Task: estimate the DFT-PBEsol result for Ca3MgS4 (Pm-3m).
Answer: CBM effective mass 0.25 m₀